Task: estimate the r2SCAN result for Ni₅GaP (space group P4/mmm) (+1.6% equibiaxial strain in (100), other strain components zero).
Answer: density of states N(E) averaged over approximately EF ± 0.2 eV 0.180 states/eV per atom, ΔE vs. the undeformed cell 7.975 meV per atom and average in-plane stress (tensile positive) 6.784 GPa

Q: What does sX-LDA give for oxygen (space group P4₂/mnm)?
A: The calculated band gap Eg is 5.85 eV.

Q: What does r2SCAN give for BaPt₂Si (space group P6₃/mmc)?
A: The lowest optical phonon frequency at Γ (imaginary shown as negative) is 29.73 cm⁻¹.

Task: estimate the PBEsol+D3(BJ) result for SrCaZnP2 (space group Cmc21).
Answer: calculated band gap Eg 0.82 eV

Q: What does PBEsol give for Ba₃Bi₂O₇ (space group I4/mmm) (+3% equibiaxial strain in (001), other strain components zero)?
A: The density of states N(E) averaged over approximately EF ± 0.4 eV is 0.155 states/eV per atom, the ΔE vs. the undeformed cell is 20.43 meV per atom and the average in-plane stress (tensile positive) is 6.032 GPa.

Task: estimate the WC result for MnCoAl₂ (space group P4/mmm).
Answer: total magnetic moment per atom 0.38 μB per atom

Task: estimate the HISS result for YGaSnSi (space group P4/mmm) (biaxially strained by +1% in the (110) plane) (remark: doubtful).
Answer: density of states N(E) averaged over approximately EF ± 0.2 eV 0.289 states/eV per atom

Task: estimate the mBJ result for CuZnGaSe3 (space group Cc).
Answer: calculated band gap Eg 1.09 eV